Calculated properties

wurtzite Al0.67Sc0.33N(0001) capacitor with short-circuited Pt(111) electrodes, 8 cation planes thick, ordered alloy with zigzag chains of the rarer cation, fcc Pt strained to fit the film, abrupt single-domain model, polarized from bottom to top, with one added N atom in the layer of cation plane 2 from the bottom, one per 55 Å², neutral cell, planes counted from the interface that the polarization points away from
functional: r2SCAN+rVV10
remark: not checked against measurements
mean Bader charge per cation in cation plane 1: 2.23 e
mean Bader charge per cation in cation plane 2: 2.22 e
mean Bader charge per cation in cation plane 3: 2.23 e
mean Bader charge per cation in cation plane 4: 2.23 e
mean Bader charge per cation in cation plane 5: 2.23 e
mean Bader charge per cation in cation plane 6: 2.23 e